Calculated properties

Task: estimate the PBEsol result for the polar Pca2₁ phase of Hf0.5Zr0.5O2 with 6.25 cat.% Lu and compensating vacancies on 1.56% of O sites (in-plane cell vectors of the polar phase's (111) plane scaled by -2% biaxial strain, own orientation of lowest energy, one special quasi-random Hf15Zr15Lu2O63 cell) (remark: not checked against measurements).
Answer: shortest edge of the pseudocubic cell 5.020 Å, middle edge of the pseudocubic cell 5.050 Å and longest edge of the pseudocubic cell 5.198 Å

Q: What does rev-vdW-DF2//r²SCAN+rVV10 give for the reaction Br* + H* → HBr(g) (recombinative desorption) at facing atoms of two dimer rows (Si-Br and Ge-H) on otherwise clean Si(001)-2×1 (simulation box cross-sectional area: 2.36 nm2) (remark: r2SCAN+rVV10 missed its lab check on barriers; a state with two lone dangling bonds may have a lower, spin-polarized form; no saddle was found)?
A: The activation barrier is 1.87 eV.

Task: estimate the r2SCAN result for an ordered alloy formed by replacing 1 out of every 16 Ru atoms with Ta in ruthenium (Ru) [P63/mmc, #194] (neutral Ru15Ta supercell, space group P-6m2, uniaxial tension along [0001], all other stress components relaxed) (remark: run without spin, though a magnetic state lies lower at the highest stress).
Answer: true tensile stress (at 11.2% tensile strain) 40.5 GPa, true tensile stress (at 12.5% tensile strain) 39.7 GPa and true tensile stress (at 15% tensile strain) 37.9 GPa

Q: What does r2SCAN give for an excess In atom in non-crystalline TiSi (relaxed from the largest voids, site-averaged) (remark: not checked against measurements; a learned potential made the glass)?
A: The solution energy (against bulk In) is 1.45 eV.